DFT results

[r²SCAN on geometries relaxed in each spin] gaseous Co(C10H16)(C5Me5) (C10H16 has SMILES CC1=C(C)C(C)C(C)=C1C), from the crystal with space group Pbca, 8 formula units per primitive cell, hypothetical packing copied from the Rh analogue: energy of the S = 1 state relative to the S = 0 state = 100 kJ/mol